First-principles data

| Formula | System | Method | Remark | Energy referenced to the polar Pca21 structure [meV per formula unit] |
|---|---|---|---|---|
| ZrO2 in the tetragonal P42/nmc phase with 6.25% calcium and 12.5% niobium substitution on the cation sublattice | no applied stress, one SQS realization with cell contents Zr26Nb4Ca2O64 | PBEsol | the same calculation in r2SCAN+rVV10 missed its lab check | 17.1 |
| ZrO2 in the tetragonal P42/nmc phase with 3.12% germanium and 3.12% tin substitution on the cation sublattice | no applied stress, one SQS realization with cell contents Zr30GeSnO64 | r2SCAN+rVV10 | this method missed its lab check | -2.3 |
| strontium- and tantalum-codoped Hf0.5Zr0.5O2, space group Pbcn (No. 60), cation-site fractions 6.25% Sr and 12.5% Ta | no applied stress, one SQS realization with cell contents Hf13Zr13Ta4Sr2O64 | PBEsol | not checked against measurements | 41.5 |
| antipolar Pbca-Hf0.5Zr0.5O2 with 6.25% of the host cations replaced by aluminum and 6.25% by phosphorus | no applied stress, one SQS realization with cell contents Hf14Zr14Al2P2O64 | r2SCAN | not checked against measurements | 38.1 |
| antipolar Pbca ZrO2 co-doped with 6.25% Ta on the cation sublattice and 3.12% N on the anion sublattice | no applied stress, one SQS realization with cell contents Zr30Ta2O62N2 | PBEsol | not checked against measurements | -9.6 |
| P21/c monoclinic phase of HfO2 with Ho dopants at 12.5% of cation sites and charge-neutralizing O vacancies at 3.12% of sites | no applied stress, one SQS realization with cell contents Hf28Ho4O62 | LDA | not checked against measurements | -21.4 |
| non-polar orthorhombic (Pbcn) HfO2 with Sr on 3.12% of the cation sites and Nb on 6.25% of the cation sites | stress-free, one quasi-random Hf29Nb2SrO64 cell | PBEsol | not checked against measurements | 56.7 |
| antipolar orthorhombic Pbca Hf0.5Zr0.5O2 with a chromium cation fraction of 18.8% and a compensating oxygen-vacancy concentration of 4.69% of O sites | no applied stress, one SQS realization with cell contents Hf13Zr13Cr6O61 | LDA | not checked against measurements | 20.2 |
| antipolar Pbca-Hf0.5Zr0.5O2 with 6.25% of the host cations replaced by strontium and 6.25% by tungsten | no applied stress, one SQS realization with cell contents Hf14Zr14Sr2W2O64 | HSE06 on r2SCAN+rVV10 geometries | not checked against measurements | -7.1 |
| Al/Y co-doped HfO2 (3.12/3.12 cat.%, antipolar o-phase, Pbca) with 1.56% of its O sites vacant for charge balance | no applied stress, one SQS realization with cell contents Hf30AlYO63 | r2SCAN | not checked against measurements | -13.7 |
| monoclinic P21/c Hf0.5Zr0.5O2 with 3.12% Sr substitution on the cation sublattice and, on the O sublattice, 1.56% charge-compensating plus 1.56% uncompensated vacancies | no applied stress, one SQS realization with cell contents Zr16Hf15SrO62 | PBEsol | not checked against measurements | -37.8 |
| monoclinic (P21/c) HfO2 with Sc on 6.25% of the cation sites and H on 3.12% of the anion sites | stress-free, one quasi-random Hf30Sc2O62H2 cell | r2SCAN | not checked against measurements | -66.4 |
| ZrO2 in the tetragonal P42/nmc phase with 3.12% calcium and 6.25% niobium substitution on the cation sublattice | no applied stress, one SQS realization with cell contents Zr29Nb2CaO64 | PBEsol | the same calculation in r2SCAN+rVV10 missed its lab check | 9.3 |
| monoclinic (P21/c) ZrO2 with Sr on 6.25% of the cation sites and Nb on 12.5% of the cation sites | stress-free, one quasi-random Zr26Nb4Sr2O64 cell | r2SCAN+rVV10 | not checked against measurements | -43.6 |
| antipolar Pbca-ZrO2 with 3.12% of the host cations replaced by aluminum and 3.12% by vanadium | no applied stress, one SQS realization with cell contents Zr30AlVO64 | r2SCAN+rVV10 | not checked against measurements | 0.8 |
| Hf0.5Zr0.5O2 in the tetragonal P42/nmc phase with Se at an anion-site fraction of 1.56% | no applied stress, one SQS realization with cell contents Hf16Zr16O63Se | PBEsol | the same calculation in r2SCAN+rVV10 missed its lab check; the tetragonal cell is distorted, and is tetragonal only on average | 51.3 |
| antipolar orthorhombic (Pbca) Hf0.5Zr0.5O2 with La on 6.25% of cation sites, compensating vacancies on 1.56% and uncompensated vacancies on 3.12% of O sites | no applied stress, one SQS realization with cell contents Hf15Zr15La2O61 | LDA | not checked against measurements | -8.9 |
| Ho-doped Pbcn HfO2 (6.25 cat.% Ho) with compensating O vacancies on 1.56% of O sites | no applied stress, one SQS realization with cell contents Hf30Ho2O63 | r2SCAN+rVV10 | not checked against measurements | 90.5 |
| HfO2 in the centrosymmetric orthorhombic Pbcn structure with lanthanum and yttrium substituting for 3.12% and 3.12% of the cations, respectively, and charge-balancing vacancies at 1.56% of the oxygen positions | no applied stress, one SQS realization with cell contents Hf30LaYO63 | PBEsol | not checked against measurements | 74.6 |
| m-ZrO2 (P21/c) with 6.25% Se on the anion sublattice | fully relaxed Zr32O60Se4 supercell | HSE06 on r2SCAN+rVV10 geometries | not checked against measurements | -67.9 |
| ZrO2 in the tetragonal P42/nmc phase with 6.25% strontium and 6.25% molybdenum substitution on the cation sublattice | no applied stress, one SQS realization with cell contents Zr28Sr2Mo2O64 | r2SCAN+rVV10 | this method missed its lab check | -32.5 |
| antipolar Pbca-HfO2 with 6.25% of the host cations replaced by yttrium and 6.25% by vanadium | no applied stress, one SQS realization with cell contents Hf28Y2V2O64 | HSE06 on r2SCAN+rVV10 geometries | not checked against measurements | 11.9 |
| Y/Ti co-doped HfO2 (12.5/6.25 cat.%, antipolar o-phase, Pbca) with 3.12% of its O sites vacant for charge balance | no applied stress, one SQS realization with cell contents Hf26Y4Ti2O62 | LDA | not checked against measurements; the polar phase is strongly distorted | -5.3 |
| antipolar orthorhombic (Pbca) ZrO2 with La on 6.25% of the cation sites and Cl on 3.12% of the anion sites | stress-free, one quasi-random Zr30La2O62Cl2 cell | r2SCAN+rVV10 | not checked against measurements | -14.4 |
| monoclinic ZrO2 (P21/c) alloyed with Sc and Mo at 6.25% and 3.12% of the metal sites, respectively | no applied stress, one SQS realization with cell contents Zr29Sc2MoO64 | r2SCAN+rVV10 | not checked against measurements | -32.8 |
| Al,Gd-codoped m-Hf0.5Zr0.5O2 (P21/c), 6.25% Al and 6.25% Gd per cation site, compensating V_O on 3.12% of O sites | no applied stress, one SQS realization with cell contents Hf14Zr14Al2Gd2O62 | LDA | not checked against measurements; a more distorted form of the stress-free monoclinic phase is lower | -25.4 |
| monoclinic (P21/c) ZrO2 with Si on 3.12% of the cation sites and Sn on 3.12% of the cation sites | stress-free, one quasi-random Zr30SiSnO64 cell | HSE06 on r2SCAN+rVV10 geometries | not checked against measurements | -61.3 |
| tetragonal (P42/nmc) HfO2 with Y on 9.38% of the cation sites and V on 9.38% of the cation sites | stress-free, one quasi-random Hf26Y3V3O64 cell | HSE06 on r2SCAN+rVV10 geometries | the same calculation in r2SCAN+rVV10 missed its lab check | -20.5 |
| antipolar orthorhombic HfO2 (Pbca) with 3.12% C substitution on the anion sublattice and 3.12% compensating vacancies on the O sublattice | fully relaxed Hf32C2O60 supercell | LDA | not checked against measurements | -29.4 |
| antipolar orthorhombic (Pbca) ZrO2 with Al on 3.12% of the cation sites and Cl on 1.56% of the anion sites | stress-free, one quasi-random Zr31AlO63Cl cell | r2SCAN+rVV10 | not checked against measurements | -2.4 |